DFT results

an unsupported 6-cation-layer ZrO2 (001) slab cleaved from the monoclinic P21/c phase (2×1 lateral cell (54 Å²), no adsorbates, 2 substitutional La at Zr sites and 1 V_O, dopants in the subsurface cation layer) was studied in r2SCAN+rVV10 (remark: not checked against measurements; includes a lasting rearrangement of the host), where its solution energy (hexagonal La2O3 consumed, monoclinic ZrO2 formed) equals -0.210 eV per La and its E_vac offset change vs. undoped film (dopant-side face − far face) equals -0.51 eV.